Computed values

compound, system, method, remark, result
polar orthorhombic Pca2₁ HfO₂ with an O vacancy at the 180° domain wall on (010), "defect of charge 0 at the 3-coordinated O site (0.25, 0.75, 0.25) in paraelectric parent coordinates, one per 106 Å² of Pbca-like wall, tetragonal pattern inverted, polar layers unshifted, oxygen traversing the cation plane as the wall advances", r²SCAN+rVV10, not checked against measurements, "barrier to the wall stepping through the defect in the more favorable direction 1.333 eV; energy barrier for the domain wall to step through the defect in the harder direction 1.392 eV; maximum cumulative energy rise as the domain wall passes the defect, easier direction 1.611 eV; highest overall energy barrier for domain-wall motion past the defect in the harder direction 1.624 eV; energy barrier for moving the defect-free domain wall over the same wall area 1.570 eV"
positively charged hydrogen interstitial bound to O at the 180° domain wall on the (11-20) plane of wurtzite ZnO, "armchair-type IDB, defect with net charge +1e, defect coverage of one per 116 Å², planar wall displacement", r²SCAN+rVV10, "not checked against measurements; the defect partly reverses its neighbours; uncorrected for its images' field, which can attract the wall", "barrier to the wall stepping through the defect in the more favorable direction 0.879 eV; energy barrier for the domain wall to step through the defect in the harder direction 0.879 eV; maximum cumulative energy rise as the domain wall passes the defect, easier direction 1.363 eV; highest overall energy barrier for domain-wall motion past the defect in the harder direction 1.365 eV"
As on the N site at the 180° domain boundary on the (21-30) plane in wurtzite AlN, "IDB*, kink density 1 per 2.5 cells, wall displacement via kink migration, charge 0, wall coverage one defect per 82 Å²", r²SCAN+rVV10, not checked against measurements, "barrier to the wall stepping through the defect in the more favorable direction 0.795 eV; energy barrier for the domain wall to step through the defect in the harder direction 0.814 eV; maximum cumulative energy rise as the domain wall passes the defect, easier direction 1.250 eV; highest overall energy barrier for domain-wall motion past the defect in the harder direction 1.300 eV; energy barrier for moving the defect-free domain wall over the same wall area 1.025 eV"
Y dopant on the Hf site at the 180° (010) domain wall in orthorhombic Pca2_1 Hf₀.₅Zr₀.₅O₂, "Pbca-like DW, reversed tetragonal mode, in-register polar layers, c-layered cations, q = -1, defect at nonpolar parent position (0, 0, 0), ADW = 53 Å² per defect, DW motion via the through-cation-plane O path", PBEsol on r²SCAN+rVV10 geometries, "not checked against measurements; uncorrected for its images' field, which can attract the wall", "barrier to the wall stepping through the defect in the more favorable direction 0.811 eV; energy barrier for the domain wall to step through the defect in the harder direction 0.850 eV; maximum cumulative energy rise as the domain wall passes the defect, easier direction 0.811 eV; highest overall energy barrier for domain-wall motion past the defect in the harder direction 0.850 eV"